Relaxed structures from a DFT study of a Si vacancy near the interface of SiO2 on Si0.75Ge0.25(001) strained to Si

They can include metastable forms and reference structures, such as a clean host or a free molecule. Learned potentials proposed many of the starting structures, and made any amorphous part.

A periodic cell (Ge20H6O69Si112, charge -2), relaxed in r2SCAN:
207
Lattice="10.8886 0 0 0 10.8886 0 0.5327 0.1803 30.2467" pbc="T T T"
O 2.83 8.246 0.153
O 8.337 2.757 0.26
Si 4.434 4.169 0.648
Si 1.673 7.15 0.615
Si 3.955 9.366 0.644
Si 1.304 1.351 0.715
Si 7.264 1.611 0.787
Si 7.485 7.441 0.791
Si 9.18 9.169 0.784
Si 9.447 3.83 0.862
Si 2.84 5.468 1.866
Si 2.845 0.099 1.979
Si 8.347 5.583 2.004
Si 0.131 8.264 2.006
Si 5.603 8.263 1.968
Si 8.313 0.023 2.13
Si 5.707 2.831 2.082
Si 0.058 2.657 2.197
Si 1.521 4.125 3.342
Si 4.228 6.837 3.293
Si 4.231 1.464 3.353
Si 7.023 4.214 3.441
Si 9.727 6.868 3.414
Si 1.504 9.629 3.386
Si 6.873 9.61 3.444
Si 9.631 1.345 3.561
Si 2.899 2.826 4.748
Si 2.905 8.242 4.698
Ge 5.532 0.089 4.826
Si 8.341 2.828 4.833
Ge 0.174 5.476 4.801
Ge 5.563 5.52 4.793
Si 8.327 8.255 4.753
Ge 0.157 10.907 4.893
Ge 1.544 1.494 6.224
Ge 6.96 1.472 6.22
Si 4.212 4.148 6.2
Si 9.696 4.136 6.24
Ge 1.567 6.908 6.176
Ge 6.98 6.915 6.205
Si 9.646 9.546 6.234
Si 4.191 9.567 6.198
Si 2.86 0.047 7.584
Si 8.335 0.07 7.596
Si 5.575 2.824 7.588
Si 2.904 5.529 7.596
Si 8.35 5.515 7.593
Si 0.145 8.225 7.589
Si 5.597 8.278 7.605
Si 0.166 2.845 7.659
Si 4.205 1.451 8.904
Si 6.98 4.152 8.94
Si 9.687 1.434 8.975
Si 1.542 4.231 9.019
Si 4.238 6.91 8.971
Si 9.688 6.887 8.976
Si 1.496 9.582 8.961
Si 6.993 9.607 8.981
Ge 5.545 0.087 10.3
Si 2.899 2.807 10.308
Si 8.345 2.826 10.329
Ge 5.616 5.511 10.341
Si 2.885 8.276 10.35
Si 8.406 8.282 10.361
Ge 10.997 10.902 10.389
Ge 0.187 5.629 10.468
Ge 1.609 1.388 11.722
Ge 6.913 1.487 11.707
Si 4.246 4.124 11.716
Si 9.704 4.149 11.747
Si 4.171 9.67 11.736
Ge 7.029 6.9 11.75
Si 9.775 9.464 11.893
Ge 1.556 7.104 11.988
Si 11.066 2.736 13.045
Si 5.533 8.262 13.017
Si 8.21 10.84 12.955
Si 2.928 5.468 13.098
Si 5.573 2.834 13.172
Si 8.437 5.542 13.158
Si 2.73 10.792 13.235
Si 0.519 8.623 13.831
Si 9.601 1.288 14.206
Si 4.189 1.382 14.45
Si 1.563 4.072 14.42
Si 4.229 6.916 14.412
Si 6.878 9.535 14.432
Si 7.033 4.194 14.497
Si 9.781 6.895 14.588
Si 10.792 10.484 15.322
Si 2.508 8.091 15.523
Si 8.348 2.608 15.677
Ge 5.726 5.712 15.839
Si 8.197 8.144 15.82
Si 3.053 2.891 15.866
Ge 11.062 5.318 15.902
Ge 5.503 10.876 15.888
O 1.078 0.461 16.127
Si 10.134 3.389 16.941
Si 3.77 9.513 16.926
Si 9.367 9.682 17.025
Si 7.267 1.098 17.113
Si 4.192 4.519 17.068
Si 1.834 6.494 17.123
Si 0.832 1.657 17.217
O 2.319 2.309 17.268
Ge 6.851 7.146 17.504
O 8.375 10.874 17.617
O 3.022 5.502 17.694
H 2.971 10.438 17.779
O 5.034 3.906 18.336
H 9.812 3.642 18.371
O 10.025 8.942 18.359
O 6.832 1.953 18.45
O 1.14 7.164 18.458
Si 5.188 8.524 18.489
O 0.381 0.999 18.646
Si 6.359 3.365 19.069
O 7.585 4.44 19.106
O 9.586 6.394 19.136
Si 10.642 7.644 19.112
Si 8.004 6.011 19.326
O 5.758 9.853 19.326
O 4.634 7.531 19.705
Si 10.986 1.16 20.218
O 9.399 1.148 20.629
O 5.911 3.096 20.596
O 11.005 8.108 20.634
O 0.756 2.545 20.725
Si 5.619 10.389 20.842
O 7.766 6.303 20.939
O 0.747 10.737 20.941
O 4.663 0.79 21.019
O 3.311 3.001 21.193
Si 4.532 7.667 21.308
Si 4.758 2.35 21.431
O 7.078 10.832 21.367
O 1.592 4.943 21.578
Si 10.95 9.414 21.575
Si 8.603 0.254 21.732
Si 1.8 3.317 21.676
O 3.017 7.277 21.739
O 4.954 9.185 21.723
O 9.385 9.734 21.879
O 5.502 6.654 22.116
Si 7.005 6.12 22.354
Si 2.309 6.052 22.515
O 6.992 4.571 22.857
O 5.221 2.539 22.981
O 0.809 9.128 22.979
O 8.635 1.018 23.159
O 1.5 2.772 23.174
O 3.454 5.239 23.326
O 1.294 6.64 23.629
O 7.654 6.988 23.574
Si 6.204 3.522 23.812
H 1.931 3.193 23.924
Si 0.646 8.028 24.142
O 9.986 7.755 24.429
Si 8.098 1.244 24.656
O 7.205 2.594 24.679
O 5.334 4.381 24.878
Si 3.921 5.15 24.858
Si 8.551 7.239 24.896
O 7.226 10.832 25.129
O 4.073 6.62 25.506
O 1.329 8.555 25.497
O 9.376 1.49 25.629
O 2.753 4.264 25.558
O 8.71 5.842 25.722
O 7.948 8.389 25.881
O 5.442 8.889 25.947
H 2.77 10.574 25.995
Si 6.898 9.6 26.141
O 0.778 2.738 26.382
Si 4.552 7.698 26.621
Si 2.11 9.422 26.618
Si 10.162 2.265 26.808
Si 2.051 3.615 26.857
O 9.349 3.632 27.163
Si 8.978 5.218 27.195
O 3.241 8.419 27.25
O 3.137 2.663 27.58
O 5.311 4.194 27.644
O 6.948 10.238 27.639
O 5.413 6.87 27.726
O 1.071 9.968 27.736
O 1.649 4.819 27.847
O 10.206 6.051 27.882
O 10.324 1.197 28.022
O 5.39 1.489 27.975
O 7.622 5.404 28.049
Si 4.592 2.867 28.258
Si 6.037 5.491 28.321
Si 6.178 0.278 28.729
Si 0.584 5.582 28.796
Si 11.039 10.82 28.768
O 9.953 9.822 29.444
O 1.374 6.792 29.523
O 5.128 10.231 29.533
H 7.743 7.384 29.599
O 7.239 0.986 29.714
O 4.462 3.172 29.842
O 10.894 4.517 29.85
O 5.777 5.425 29.923
O 1.033 0.463 30.002
H 2.381 2.535 30.043

A periodic cell (Ge20H6O69Si112, charge -2), relaxed in r2SCAN:
207
Lattice="10.8886 0 0 0 10.8886 0 0.5327 0.1803 30.2467" pbc="T T T"
O 2.829 8.219 0.148
O 8.339 2.736 0.256
Si 1.671 7.122 0.603
Si 3.951 9.339 0.643
Si 1.304 1.311 0.72
Si 4.427 4.132 0.653
Si 7.266 1.587 0.776
Si 7.478 7.409 0.783
Si 9.169 9.133 0.769
Si 9.453 3.806 0.856
Si 2.832 5.436 1.854
Si 2.844 0.065 1.985
Si 8.348 5.557 1.997
Si 0.121 8.227 1.983
Si 5.599 8.233 1.96
Si 5.706 2.795 2.074
Si 8.31 10.879 2.112
Si 0.061 2.63 2.19
Si 4.236 1.43 3.349
Si 1.524 4.094 3.335
Si 4.224 6.801 3.275
Si 7.025 4.181 3.418
Si 9.73 6.843 3.411
Si 1.49 9.577 3.363
Si 6.871 9.584 3.431
Si 9.63 1.308 3.541
Si 2.904 2.794 4.738
Si 2.893 8.198 4.674
Si 8.321 8.232 4.745
Ge 5.538 0.061 4.822
Si 8.338 2.793 4.805
Ge 0.178 5.442 4.79
Ge 5.561 5.481 4.765
Ge 0.145 10.85 4.86
Ge 1.541 1.425 6.17
Ge 6.959 1.461 6.213
Si 4.228 4.114 6.189
Si 9.692 4.095 6.207
Ge 1.577 6.863 6.172
Ge 6.972 6.875 6.172
Si 4.175 9.529 6.159
Si 9.626 9.533 6.234
Si 8.322 0.076 7.606
Si 0.159 2.759 7.584
Si 5.591 2.812 7.602
Si 2.931 5.483 7.592
Si 8.332 5.465 7.552
Si 5.569 8.235 7.551
Si 11.016 8.179 7.552
Si 2.869 10.906 7.551
Si 4.215 1.415 8.891
Si 1.56 4.091 8.914
Si 9.67 6.823 8.918
Si 1.49 9.543 8.893
Si 6.934 9.585 8.912
Si 9.661 1.47 8.998
Si 6.999 4.139 8.974
Si 4.284 6.861 8.975
Si 8.273 8.19 10.232
Ge 5.553 0.076 10.304
Si 2.93 2.767 10.306
Ge 11.027 5.398 10.278
Si 2.866 8.225 10.271
Ge 11.003 10.883 10.304
Si 8.384 2.905 10.436
Ge 5.7 5.526 10.417
Si 9.604 9.475 11.633
Ge 1.546 1.383 11.673
Ge 6.942 1.481 11.729
Si 4.285 4.106 11.723
Ge 1.518 6.818 11.656
Si 4.159 9.594 11.671
Si 9.69 4.312 11.927
Ge 7.191 6.858 11.91
Si 5.551 8.25 12.949
Si 11.045 2.738 13.018
Si 10.724 7.888 12.962
Si 8.221 10.817 12.992
Si 2.898 5.428 13.061
Si 2.797 10.852 13.121
Si 5.662 2.895 13.208
Si 8.973 6.09 13.752
Si 9.604 1.312 14.23
Si 1.27 9.293 14.218
Si 4.255 6.902 14.335
Si 1.541 4.035 14.408
Si 6.84 9.507 14.422
Si 4.207 1.421 14.486
Si 7.194 4.339 14.528
Si 10.817 10.667 15.509
Ge 10.845 5.379 15.584
Si 8.212 7.959 15.554
Si 2.718 8.115 15.638
Si 8.362 2.641 15.716
Ge 5.721 5.733 15.834
Si 3.021 2.907 15.879
Ge 5.51 10.891 15.87
O 1.019 0.674 16.35
Si 10.136 3.546 16.939
Si 9.291 9.571 16.892
Si 4.145 4.552 17.012
Si 1.672 6.465 16.952
Si 3.873 9.571 17.048
Si 7.255 1.091 17.083
Si 0.814 1.895 17.391
O 2.341 2.464 17.367
Ge 6.879 7.211 17.447
O 2.888 5.499 17.525
O 8.265 10.739 17.503
H 2.972 10.486 17.801
O 4.953 3.929 18.302
H 9.748 3.917 18.322
O 1.016 7.1 18.317
O 9.898 8.86 18.261
O 6.776 1.943 18.416
Si 5.279 8.543 18.568
O 0.346 1.209 18.79
Si 6.275 3.357 19.027
Si 10.558 7.599 19.033
O 7.494 4.436 19.079
O 9.525 6.348 19.15
Si 7.93 6.002 19.291
O 5.862 9.84 19.44
O 4.697 7.527 19.753
Si 10.894 1.216 20.346
O 10.994 8.118 20.519
O 5.81 3.087 20.551
O 9.295 1.144 20.689
O 7.683 6.3 20.905
Si 5.588 10.395 20.929
O 4.599 0.779 21.016
O 0.611 2.566 20.976
O 0.656 10.746 20.967
O 3.221 2.967 21.225
Si 4.686 2.342 21.422
Si 4.528 7.665 21.353
Si 10.878 9.376 21.514
O 6.991 10.88 21.562
O 1.551 4.941 21.675
O 3.009 7.247 21.741
Si 8.559 0.205 21.794
Si 1.754 3.319 21.812
O 4.886 9.194 21.78
O 9.297 9.651 21.793
O 5.496 6.685 22.201
Si 6.996 6.111 22.352
Si 2.316 6.048 22.568
O 6.972 4.555 22.833
O 0.728 9.067 22.914
O 5.187 2.537 22.96
O 8.746 0.888 23.249
O 1.552 2.8 23.332
O 3.475 5.224 23.347
O 7.717 6.952 23.553
O 1.345 6.659 23.707
Si 6.2 3.493 23.784
H 2.029 3.228 24.05
Si 0.648 8.047 24.15
O 10.013 7.735 24.515
O 7.219 2.546 24.609
Si 8.105 1.196 24.687
O 5.354 4.338 24.884
Si 3.943 5.112 24.877
Si 8.56 7.208 24.907
O 7.194 10.809 25.154
O 1.36 8.686 25.438
O 4.086 6.575 25.537
O 2.772 4.221 25.568
O 9.338 1.463 25.705
O 8.698 5.809 25.732
O 7.92 8.353 25.877
O 5.417 8.864 25.969
H 2.851 10.613 26.1
Si 6.878 9.566 26.153
O 0.766 2.715 26.402
Si 4.535 7.67 26.644
Si 2.133 9.451 26.632
Si 10.155 2.25 26.851
Si 2.046 3.587 26.864
O 9.345 3.619 27.2
Si 8.967 5.202 27.21
O 3.21 8.381 27.251
O 3.126 2.635 27.596
O 5.295 4.177 27.652
O 1.071 9.967 27.743
O 6.94 10.197 27.654
O 1.642 4.808 27.832
O 5.395 6.856 27.762
O 10.194 6.04 27.893
O 5.39 1.468 27.967
O 10.333 1.196 28.074
O 7.607 5.388 28.057
Si 4.586 2.84 28.261
Si 6.024 5.471 28.335
Si 6.173 0.255 28.728
Si 0.581 5.563 28.79
Si 11.035 10.795 28.786
O 9.941 9.784 29.431
O 1.376 6.772 29.51
O 5.116 10.221 29.537
H 7.735 7.349 29.592
O 7.239 0.967 29.702
O 4.457 3.136 29.846
O 10.903 4.493 29.846
O 5.774 5.392 29.937
O 1.018 0.401 30.044
H 2.374 2.471 30.02

A periodic cell (Ge20H6O69Si112, charge -2), relaxed in r2SCAN:
207
Lattice="10.8886 0 0 0 10.8886 0 0.5327 0.1803 30.2467" pbc="T T T"
O 2.831 8.27 0.121
O 8.332 2.781 0.233
Si 4.424 4.156 0.641
Si 1.676 7.177 0.588
Si 3.954 9.387 0.615
Si 1.3 1.351 0.689
Si 7.271 1.627 0.762
Si 7.471 7.452 0.763
Si 9.174 9.161 0.758
Si 9.435 3.849 0.855
Si 2.829 5.481 1.825
Si 5.596 8.283 1.936
Si 2.848 0.119 1.95
Si 8.33 5.6 1.974
Si 0.127 8.273 1.971
Si 8.32 0.035 2.088
Si 5.706 2.831 2.058
Si 0.057 2.671 2.163
Si 4.216 6.853 3.247
Si 4.228 1.479 3.319
Si 1.509 4.151 3.301
Si 1.493 9.64 3.336
Si 7.011 4.231 3.399
Si 9.719 6.885 3.37
Si 6.869 9.639 3.397
Si 9.628 1.359 3.52
Si 2.89 8.259 4.647
Si 2.893 2.852 4.691
Ge 5.551 5.538 4.739
Si 8.322 8.282 4.695
Ge 5.527 0.111 4.783
Si 8.33 2.846 4.778
Ge 0.161 5.501 4.754
Ge 0.149 10.912 4.833
Ge 1.537 1.5 6.136
Si 4.2 4.173 6.143
Ge 1.55 6.933 6.13
Ge 6.963 6.951 6.126
Si 4.172 9.594 6.135
Ge 6.943 1.507 6.172
Si 9.673 4.164 6.172
Si 9.631 9.575 6.18
Si 2.862 0.093 7.516
Si 8.312 0.097 7.533
Si 0.148 2.835 7.539
Si 5.562 2.865 7.54
Si 2.895 5.546 7.535
Si 8.325 5.559 7.504
Si 0.137 8.269 7.531
Si 5.565 8.296 7.522
Si 4.202 1.482 8.863
Si 9.651 1.49 8.883
Si 1.53 4.178 8.884
Si 6.946 4.231 8.868
Si 4.223 6.939 8.904
Si 9.672 6.914 8.88
Si 1.503 9.641 8.89
Si 6.947 9.629 8.89
Si 8.339 2.927 10.218
Si 8.317 8.273 10.245
Ge 5.547 0.116 10.252
Ge 10.982 0.088 10.279
Si 2.897 2.845 10.264
Ge 11.051 5.545 10.255
Ge 5.6 5.583 10.309
Si 2.874 8.307 10.271
Ge 6.913 1.603 11.581
Ge 1.535 1.476 11.667
Si 4.205 4.209 11.686
Si 9.617 4.286 11.662
Ge 1.47 6.999 11.706
Si 9.673 9.546 11.667
Si 4.219 9.642 11.689
Ge 7.069 6.884 11.759
Si 8.277 0.154 12.823
Si 11.046 2.955 12.939
Si 5.634 8.312 13.04
Si 5.58 2.926 13.09
Si 2.908 5.617 13.07
Si 2.817 10.921 13.096
Si 8.621 5.75 13.232
Si 10.736 8.014 13.153
Si 9.68 1.496 14.11
Si 4.119 1.547 14.335
Si 7.109 4.272 14.325
Si 1.404 9.397 14.272
Si 6.954 9.794 14.304
Si 1.409 4.351 14.393
Si 4.305 6.988 14.457
Si 10.707 10.697 15.335
Si 8.335 2.693 15.594
Ge 5.45 0.165 15.738
Si 2.897 2.998 15.744
Ge 5.861 5.702 15.803
Si 2.748 8.147 15.831
Si 8.724 9.581 15.86
Ge 10.922 5.564 16.066
Si 9.32 7.505 16.742
O 0.309 0.348 16.817
Si 7.262 1.079 16.952
O 2.155 2.191 16.995
Si 10.016 3.542 16.958
Si 4.301 4.438 16.972
Si 4.126 9.555 17.065
O 8.187 10.6 17.12
Si 1.912 6.401 17.322
Si 0.63 1.813 17.412
Ge 7.179 6.869 17.642
O 3.184 5.429 17.675
H 3.334 10.407 18.006
O 10.092 8.074 18.132
O 5.161 3.693 18.157
H 9.513 3.716 18.331
O 6.949 1.751 18.429
Si 5.565 8.446 18.567
O 1.348 6.761 18.832
O 0.521 1.594 19.013
Si 6.352 3.113 19.075
Si 10.74 7.155 19.297
O 7.563 4.146 19.402
Si 8.098 5.678 19.549
O 9.739 5.877 19.488
O 6.049 9.728 19.513
O 4.789 7.455 19.667
Si 10.882 1.201 20.456
O 5.689 2.826 20.511
O 9.261 1.069 20.667
O 10.916 7.974 20.683
O 0.599 10.625 20.856
Si 5.628 10.254 20.984
O 4.54 0.559 21.076
O 7.841 6.154 21.103
O 3.132 2.744 21.295
Si 4.564 7.51 21.267
O 0.495 2.383 21.42
Si 4.609 2.13 21.462
O 3.031 7.099 21.615
Si 10.834 9.321 21.554
O 6.963 10.85 21.672
Si 8.542 0.18 21.825
O 1.55 4.797 21.765
O 4.955 9.005 21.781
O 9.264 9.619 21.849
Si 1.745 3.185 22.018
O 5.494 6.481 22.093
Si 6.978 5.972 22.443
Si 2.33 5.979 22.545
O 6.939 4.412 22.893
O 5.156 2.391 22.976
O 0.709 9.107 22.966
O 8.782 0.919 23.245
O 3.495 5.211 23.367
O 1.718 2.765 23.574
O 1.369 6.67 23.643
O 7.552 6.864 23.682
Si 6.142 3.354 23.824
Si 0.605 8.003 24.134
H 2.132 3.32 24.24
O 9.955 7.632 24.386
Si 8.152 1.162 24.702
O 7.166 2.44 24.672
O 5.29 4.206 24.911
Si 3.959 5.106 24.894
Si 8.536 7.141 24.934
O 7.316 10.724 25.15
O 4.202 6.573 25.508
O 1.238 8.569 25.498
O 2.734 4.329 25.622
O 9.386 1.486 25.699
O 8.724 5.744 25.744
O 7.975 8.291 25.947
O 5.473 8.872 25.98
H 2.775 10.529 25.951
Si 6.949 9.531 26.182
O 0.777 2.767 26.46
Si 4.581 7.677 26.631
Si 2.099 9.397 26.591
Si 10.173 2.259 26.875
Si 2.066 3.624 26.913
Si 8.991 5.185 27.238
O 3.223 8.364 27.19
O 9.334 3.598 27.259
O 3.179 2.653 27.557
O 5.344 4.205 27.653
O 1.111 9.966 27.742
O 6.99 10.207 27.662
O 5.418 6.881 27.777
O 5.437 1.495 27.942
O 1.706 4.813 27.931
O 10.238 6.036 27.862
O 10.352 1.182 28.072
O 7.643 5.427 28.091
Si 4.628 2.863 28.243
Si 6.056 5.5 28.35
Si 6.202 0.277 28.712
Si 0.602 5.601 28.808
Si 11.061 10.786 28.78
O 9.961 9.778 29.413
O 1.366 6.843 29.499
O 5.124 10.254 29.504
H 7.73 7.412 29.568
O 7.254 0.99 29.697
O 4.468 3.158 29.826
O 10.897 4.557 29.868
O 5.788 5.419 29.946
O 1.031 0.404 30.043
H 2.347 2.501 29.962

A periodic cell (Ge20H6O69Si112, charge -2), relaxed in r2SCAN:
207
Lattice="10.8886 0 0 0 10.8886 0 0.5327 0.1803 30.2467" pbc="T T T"
O 8.329 2.703 0.25
O 2.812 8.193 0.15
Si 4.404 4.117 0.638
Si 1.654 7.096 0.604
Si 3.937 9.314 0.634
Si 1.282 1.294 0.715
Si 7.248 1.563 0.774
Si 9.439 3.779 0.845
Si 7.454 7.383 0.767
Si 9.145 9.108 0.752
Si 2.812 5.411 1.854
Si 2.825 0.041 1.969
Si 8.323 5.527 1.975
Si 0.092 8.197 1.976
Si 5.579 8.204 1.955
Si 5.681 2.771 2.06
Si 8.288 10.848 2.107
Si 0.044 2.609 2.189
Si 4.213 1.403 3.339
Si 1.502 4.068 3.336
Si 4.202 6.775 3.272
Si 1.469 9.552 3.345
Si 7.003 4.154 3.405
Si 9.695 6.803 3.399
Si 6.851 9.55 3.427
Si 9.611 1.277 3.533
Si 2.877 2.758 4.735
Si 2.86 8.17 4.664
Si 8.291 8.187 4.741
Si 8.311 2.758 4.794
Ge 0.14 5.405 4.786
Ge 5.537 5.447 4.755
Ge 0.128 10.817 4.85
Ge 5.507 10.911 4.812
Ge 1.519 1.385 6.173
Ge 6.934 1.418 6.198
Si 9.663 4.047 6.21
Si 4.2 4.084 6.178
Ge 1.534 6.835 6.156
Ge 6.927 6.843 6.177
Si 4.135 9.5 6.156
Si 9.617 9.48 6.214
Si 8.299 5.428 7.541
Si 11.02 2.704 7.593
Si 5.547 2.757 7.579
Si 2.881 5.451 7.567
Si 5.505 8.196 7.557
Si 11.005 8.155 7.566
Si 2.838 10.867 7.57
Si 8.304 10.898 7.567
Si 4.18 1.383 8.907
Si 1.548 4.044 8.905
Si 6.953 4.083 8.929
Si 9.638 6.791 8.905
Si 1.478 9.505 8.945
Si 6.885 9.565 8.878
Si 9.661 1.343 8.982
Si 4.171 6.844 8.98
Ge 11.037 5.387 10.248
Si 8.232 8.186 10.19
Si 2.871 2.706 10.334
Si 8.327 2.757 10.324
Ge 5.564 5.436 10.319
Ge 5.511 10.911 10.305
Si 2.824 8.218 10.392
Ge 11.011 10.82 10.398
Ge 6.896 1.444 11.713
Si 4.22 4.07 11.731
Si 9.711 4.075 11.719
Ge 6.976 6.833 11.707
Si 9.541 9.399 11.681
Ge 1.595 1.295 11.805
Ge 1.413 6.793 11.767
Si 4.148 9.634 11.785
Si 10.353 7.576 12.985
Si 5.561 8.245 13.034
Si 8.222 10.837 12.988
Si 11.087 2.719 13.091
Si 2.867 5.408 13.096
Si 8.657 5.717 13.056
Si 5.668 2.903 13.194
Si 2.805 10.786 13.354
Si 9.574 1.331 14.262
Si 4.125 6.965 14.366
Si 4.286 1.434 14.493
Si 1.56 4.057 14.511
Si 7.164 4.371 14.495
Si 6.972 9.495 14.466
Si 10.906 8.408 15.075
Si 10.724 10.688 15.598
Si 8.374 2.711 15.741
Si 2.465 8.1 15.685
Ge 10.914 5.422 15.756
Ge 5.715 5.833 15.825
Si 3.131 2.931 15.937
Si 8.511 8.352 15.909
Ge 5.576 10.865 15.902
O 1.149 0.615 16.19
Si 10.221 3.484 16.975
Si 3.82 9.545 16.974
Si 4.201 4.634 17.12
Si 1.728 6.438 17.148
Si 7.223 1.215 17.183
Si 0.906 1.776 17.321
Si 9.327 9.958 17.311
O 2.414 2.39 17.368
Ge 7.004 7.224 17.439
O 2.982 5.545 17.742
O 8.284 0.189 17.915
H 3.063 10.482 17.851
O 6.641 2.09 18.432
H 9.838 3.754 18.389
O 5.021 4.152 18.449
O 1.071 7.234 18.443
Si 5.296 8.552 18.489
O 9.971 9.092 18.585
O 0.465 1.05 18.724
Si 6.316 3.498 19.126
O 7.603 4.494 19.149
O 9.588 6.478 19.215
Si 10.633 7.73 19.194
O 5.801 9.9 19.327
Si 8.014 6.068 19.352
O 4.785 7.528 19.703
Si 11.013 1.196 20.284
O 9.42 1.165 20.662
O 5.894 3.186 20.652
O 11.082 8.135 20.714
O 0.738 2.596 20.795
Si 5.644 10.426 20.843
O 4.699 0.834 21.016
O 7.747 6.349 20.963
O 0.776 10.783 21.022
O 3.303 3.005 21.248
Si 4.585 7.688 21.299
O 7.098 10.846 21.391
Si 4.763 2.384 21.465
O 1.612 4.983 21.579
Si 10.983 9.451 21.641
Si 1.8 3.361 21.725
O 3.06 7.291 21.687
O 4.962 9.219 21.706
Si 8.622 0.267 21.757
O 9.408 9.75 21.915
O 5.517 6.697 22.175
Si 7.015 6.143 22.386
Si 2.35 6.089 22.497
O 7.003 4.593 22.892
O 5.236 2.546 23.015
O 0.817 9.181 23.062
O 8.638 1.033 23.183
O 1.487 2.85 23.231
O 3.482 5.263 23.318
O 1.356 6.685 23.622
O 7.685 7.005 23.596
Si 6.217 3.536 23.841
H 1.935 3.264 23.974
Si 0.678 8.036 24.182
O 10.031 7.707 24.472
Si 8.087 1.239 24.674
O 7.213 2.603 24.712
O 5.336 4.393 24.9
Si 3.916 5.148 24.857
Si 8.578 7.23 24.921
O 7.204 10.825 25.128
O 2.742 4.243 25.531
O 4.04 6.606 25.536
O 1.354 8.532 25.551
O 9.359 1.449 25.66
O 8.692 5.826 25.743
O 7.986 8.398 25.893
O 5.462 8.842 25.934
H 2.781 10.571 26.029
Si 6.903 9.582 26.134
O 0.769 2.703 26.365
Si 4.562 7.676 26.635
Si 2.135 9.413 26.657
Si 10.161 2.234 26.818
Si 2.042 3.586 26.828
O 9.352 3.603 27.17
Si 8.967 5.184 27.205
O 3.279 8.425 27.288
O 3.126 2.633 27.549
O 5.301 4.155 27.644
O 6.935 10.207 27.636
O 5.423 6.835 27.731
O 1.633 4.786 27.819
O 1.093 9.95 27.776
O 10.189 6.021 27.896
O 10.337 1.174 28.038
O 5.363 1.448 27.972
O 7.614 5.348 28.068
Si 4.571 2.829 28.246
Si 6.028 5.448 28.325
Si 6.157 0.239 28.722
Si 0.576 5.535 28.785
Si 11.019 10.779 28.783
O 9.917 9.767 29.414
O 1.372 6.742 29.506
O 5.113 10.187 29.529
H 7.703 7.331 29.577
O 7.221 0.948 29.7
O 4.42 3.132 29.828
O 10.898 4.461 29.839
O 5.753 5.378 29.926
H 2.349 2.44 29.997
O 0.964 0.392 30.064
